Calculated properties

c-silicon, Fe_{Si} center, charge 0, spin 2, about Cs symmetry, nucleus: Si with 4 Si at 2.34 to 2.36 Å, 3.92 Å from the atom with the most spin, mean of 3 alike; r2SCAN on HSE06 geometries; Voronoi atomic spin population ρ 0.028 electrons
clean Ru(0001) surface, inhibitor layer of methoxytrimethylsilane (bound by SiMe3(OMe) → SiC4H11O* + ½ H2), 1.57 nm² cell, 0.6 molecules per nm²; r2SCAN+rVV10; Φ 4.23 eV
amorphous indium-gallium oxide (1:1 In:Ga), O atom (bonded to 1 In and 2 Ga at 1.83 to 2.10 Å), defect-free, quenched sample 1; r2SCAN (remark: such values missed their lab check; a learned potential made the glass); oxygen-17 quadrupolar coupling C_Q 3.35 MHz; asymmetry ηQ of the quadrupole coupling tensor 0.80
a free-standing (001) film of 6 cation layers cut from tetragonal (P42/nmc) ZrO2, indexed on a 3.6 × 3.6 × 5.2 Å cell, at -3% biaxial strain, bare; r2SCAN+rVV10 (remark: not checked against measurements); surface formation energy (mean of both faces, relative to the equally strained crystal) 1.6 J m⁻²; energy with respect to strain-free monoclinic bulk (P21/c) 576.5 meV per cation; total energy of the uncleaved crystal at matching strain relative to that of undeformed monoclinic bulk (space group P21/c) 177.3 meV per cation; magnitude of the vacuum potential step across the slab 0.00 eV
2H-tungsten diselenide (No. 194), v_{W}–v_{W} pair, 2H polytype, at the measured lattice, charge 0, atom: Se with 2 Se at 2.49 to 2.59 Å and 1 W at 2.51 Å, bonded to the defect's own Se; r2SCAN; QTAIM atomic charge of Se in the ground state -0.11 e; change in Se Bader charge relative to the perfect crystal 0.43 e
Langmuir–Hinshelwood step MoO(OH)Br₂* + H* → MoOBr₂* + H₂O* on the Si-terminated (101̄1) plane of hexagonal-phase MoSi₂; rev-vdW-DF2 (remark: this method puts whole depositions too far uphill); reaction energy relative to isolated adsorbed species, without coadsorbate interactions 0.28 eV
hydroxylated α-Al2O3(0001), with 15.3 bridging OH per nm², reaction O-H* + O-GaMe2* → (O)2GaMe* + CH4 (later ligand exchange; following O-H* + GaMe3 → O-GaMe2* + CH4; the grafted Ga is bonded to one O and one OH of the surface), 1.37 nm² cell; r2SCAN+rVV10 (remark: not checked against measurements); reaction energy ΔEr to the isolated products -0.38 eV; ΔE_rxn (adsorbed products, before desorption) -0.56 eV; energy of desorption of the gaseous product 0.18 eV
gas-phase dissociative ionization e⁻ + SiPhCl3 → SiPhCl2 + Cl⁺ + 2 e⁻; B2GP-PLYP-D3(BJ)//ωB97X-D3(BJ) (remark: not checked against measurements); thermochemical threshold Eth(0 K) 17.57 eV
dissociative electron ionisation of an isolated SiHBr₂I molecule giving neutral SiHBrI, Br⁺ and 2 outgoing electrons; PBE0-D3(BJ)//ωB97X-D3(BJ) (remark: not checked against measurements); thermochemical threshold Eth(0 K) 15.49 eV
gas-phase dissociative ionization e⁻ + Hdmap → (CH3)2NCH2C(CH3)OH⁺ (rearranged) + H + 2 e⁻, parent molecule: 1-dimethylamino-2-propanol; CCSD(T)//ωB97X-D3(BJ); thermochemical threshold Eth(0 K) 8.77 eV
alpha-GeSe (Pnma), In on Ge's site; DD-RSH-CAM (remark: may be too deep; a charge may not be stable; a less sure level; this method missed its lab check); (0/1+) donor level above the valence band 0.30 eV; donor ionization energy (0/1+) 1.00 eV
one excess Mg atom in amorphous Si-rich silicon nitride (SiN) hydrogenated to 13 at.% H, charge +1, mean over cells' lowest sites; r2SCAN (remark: the glass is a bond-switching model; charge or spin leaves the guest in some cells; the guest binds to a flaw of the glass in some cells); total spin moment M_tot 1 μB
initially bare amorphous InGaZnO₄ surface at an adsorbed HBr coverage of 3.4 nm⁻², 1.16 nm² cell; r2SCAN+rVV10 (remark: a rebuilt layer, which a real surface needn't reach; from a provisional projection; one patch of a glass that a learned potential made); ⟨ICOHP⟩ of H–O bonds, added H bound to 1 O -9.24 eV; average H–O ICOBI of added H atoms coordinated to 1 O 0.77
OH⁻ formation from gaseous Nb(OH)₄ by electron-induced ion-pair dissociation, leaving Nb(OH)₃⁺; r2SCAN-D4//ωB97X-D3(BJ) (remark: not checked against measurements); thermochemical threshold Eth(0 K) 9.12 eV
the aqueous oxidation of the In-P bond of In(OH)2(H2O)-PH2 (a cluster model of InP) by H2O2, 3 further explicit waters, etchant at 1 mol/L, multistep oxidation; PBE0-D3(BJ)/SMD//B3LYP-D4 (remark: this method missed its lab check; in ωB97M-V/SMD it lies below a neighboring minimum, so is no barrier from that side; includes the metal's uptake of water; the metal may hold too few waters); ΔG‡ of TS2 (2 H transfers) measured from the separated reactants at 25 °C -301.2 kJ/mol
rocksalt titanium nitride (No. 225), Ti-vacancy-assisted migration of Ti-site Au, path: the lowest for long-range travel; RPBE (remark: not checked against measurements); E_mig 3.72 eV; pressure derivative of the migration barrier, dE_m/dP 5.6 Å3; rate of change of the diffusion barrier with equibiaxial tensile strain in the (001) plane, lowest value over orientations -155 meV/%; dE_m/dε for in-plane biaxial strain, (001) plane (ε > 0 in tension, max. over orientations) -136 meV/%; smallest signed change in migration barrier per unit tensile strain over all orientations, uniaxial stress along [100] -63 meV/%; maximum strain derivative of the migration barrier over orientations, uniaxial stress along [100] (tensile strain positive) -47 meV/%
C at the bcc Mo Σ3(110) twist grain boundary, one solute atom per 0.84 nm²; RPBE (remark: the same calculation in r2SCAN missed its lab check); ΔE_seg for the lowest-energy segregation site, bulk Mo interstitial reference (negative = attractive) -1.17 eV
β-Si₃N₄(0001) covered with NH₂ (6.0 nm⁻²) and NH (6.0 nm⁻²), gain peak (mostly the antisymmetric C-H stretch of CH3 bonded to N) in the infrared difference spectrum (after less before, reacting groups only, field normal to the surface, 20 cm-1 line width) of the step N-H* + SiMe2(NMe2)2 → N-SiMe(NMe2)2* + CH4, 1.5 nm² cell; r2SCAN+rVV10 (remark: such values missed their lab check in r2SCAN+rVV10; the product may have lower forms); harmonic normal-mode frequency 2989 cm-1
bare C54-TiSi2(001), C atom (in CO; bonded to O, and to Ti of the surface) of reacted CoCp(CO)2 (split into C5H5Co (on Si and Ti), CO (on Ti) and CO (on Si and Ti)), coverage 0.64 per nm²; PBEsol ΔSCF on r2SCAN+rVV10 geometries (remark: not checked against measurements; the thin slab distorts; the surface is metastable, as it has a lower form; other products may be lower); C 1s CLS (ref. C bonded to O and Co in gaseous Co(C5H5)(CO)2, work function of the adsorbate-free surface added) -3.57 eV
gaseous SiI4, name: silicon tetraiodide; PBE0-D3(BJ)//ωB97X-D3(BJ) (remark: not checked against measurements); ionization energy (adiabatic, cation rearranged) 8.97 eV; vertical electron affinity 1.04 eV; adiabatic electron affinity EA_ad 1.86 eV; anion vertical detachment energy 2.74 eV
additional ruthenium atom in the amorphous Si₂N₂O matrix, charge -1, Fermi level at mid-gap, mean over cells' lowest sites; DD-PBE0 on r2SCAN geometries (remark: not checked against measurements; a learned potential made the glass; the guest binds to a flaw of the glass in some cells; the glass settled further in some cells); incorporation energy relative to an isolated Ru atom -2.69 eV
gas-phase dissociation acac⁻ → CH3CCHC(O)CH3⁻ + O, parent molecule: the neutral radical of the acetylacetonato ligand; ωB97M-V//ωB97X-D3(BJ) (remark: not checked against measurements); ΔE of dissociation at 0 K 6.73 eV
antipolar Pbca Hf₀.₅Zr₀.₅O₂ (201) slab in vacuum (5 cation layers), indexed on a 10.0 × 5.2 × 5.1 Å cell, Hf and Zr in alternate planes, bare; r2SCAN+rVV10 (remark: not checked against measurements); E(parent bulk) − E(monoclinic P21/c bulk) 21.6 meV per cation
structural model 2 of the SiO₂ film on Si₃N₄, Si dangling bond (backed by three N) (charge -1; 2.5 Å into the amorphous Si3N4 from the interface; nearest its centre are Si at 0.0 Å, N at 1.8 Å and N at 1.9 Å) in a stack; PBEsol on HSE06 geometries (remark: atoms' shifts narrowly missed their lab check; one small model of the interface); initial-state Si 2p XPS shift produced by the defect at a single atomic site 2.9 Å from its center -0.74 eV; initial-state Si 2p BE shift due to the defect for the atom with the lower of 2 distinct values 3.0 Å from its center -1.04 eV; initial-state contribution to the defect-induced Si 2p binding-energy shift ΔEB of an individual atom 3.0 Å from the defect center (algebraically higher of 2 distinct shifts at that distance) -0.77 eV; initial-state N 1s XPS shift produced by the defect at a single atomic site 3.1 Å from its center -0.60 eV; initial-state Si 2p XPS shift produced by the defect at a single atomic site 3.3 Å from its center -0.96 eV; initial-state Si 2p XPS shift produced by the defect at a single atomic site 3.5 Å from its center -0.80 eV
single Cu atom adsorbed at an A-type, square-microfaceted step of Co(0001); transition-state theory on RPBE (remark: the same calculation in r2SCAN+rVV10 missed its lab check on barriers); hop frequency per pathway for crossing the descending step at 25 °C 46000 s⁻¹; hop frequency per pathway for crossing the descending step at 100 °C 1.5e+06 s⁻¹; hop frequency per pathway for crossing the descending step at 250 °C 8e+07 s⁻¹; hop frequency per pathway for crossing the descending step at 400 °C 7.2e+08 s⁻¹
second transition state in the aqueous cleavage of the Si-C bond of Si(OSiH3)3-CH3 (a cluster model of a low-k organosilicate) by OH⁻, 3 further explicit waters, etchant at 1 mol/L, associative path; at this point: Si-C breaks and H transfer; B3LYP-D4/C-PCM; r(Si–C_leaving) 2.581 Å; imaginary frequency magnitude 713 cm-1
OH adlayer on the Ni/Si-terminated NiSi(010) surface (b < a < c), 1.16 nm² cell; rev-vdW-DF2 (remark: lies above a mixture of thinner and denser layers in rev-vdW-DF2); Φ at 3.5 adsorbates per nm² 5.10 eV; average Bader charge per adsorbate at a coverage of 3.5 nm⁻² -0.81 e; Φ at 5.2 adsorbates per nm² 5.07 eV; average Bader charge per adsorbate at a coverage of 5.2 nm⁻² -0.81 e
CoCp2 adsorbed on hydroxylated anatase TiO2(001), with 4.7 terminal OH per nm², coverage 0.78 per nm², intact; rev-vdW-DF2//r2SCAN+rVV10 (remark: not checked against measurements; the gap nearly closes, so it's sensitive to the cell and method; the real surface's reconstruction is left out); ΔE_ads (negative means binding) -1.28 eV
Mn segregated at the Σ7 (321)[1̄11] symmetric tilt grain boundary in fcc Rh, one solute atom per 0.81 nm²; RPBE (remark: the same calculation in r2SCAN missed its lab check); E_seg at the most favorable segregation site, relative to a substitutional site in bulk Rh (negative if bound) -0.04 eV
YPt₂Sn (No. 194), r2SCAN structure; LAK; G/A (ballistic) across (0001) 0.333 ×10¹⁵ S/m²; G/A (ballistic) across (101̄0) 0.569 ×10¹⁵ S/m²; G/A (ballistic) across (112̄0) 0.556 ×10¹⁵ S/m²; G/A (ballistic) across (101̄1) 0.542 ×10¹⁵ S/m²
m-hafnia, La_{Hf} center, charge -1, no free-carrier scattering, 1e20 defects/cm³, averaged over directions; r2SCAN + T-matrix and Boltzmann transport (remark: this method missed its lab check on dopants that give free carriers; the defect's scattering is probably a little low; the host's anharmonic force constants fit less well than usual); kL (T = 300 K, boundary scattering length 20 nm) 4.76 W/(m·K); kL (T = 300 K, boundary scattering length 100 nm) 7.08 W/(m·K); kL (T = 300 K, boundary scattering length 1000 nm) 9.67 W/(m·K)
hydroxylated rutile SnO2(110), with 4.7 terminal OH and 4.7 bridging OH per nm², after adsorbing 6.2 HCl per nm², 1.29 nm² cell; rev-vdW-DF2//r2SCAN+rVV10 (remark: sensitive to the slab's thickness); E_vac(modified) − E_vac(unmodified), each relative to the potential deep in the slab 1.06 eV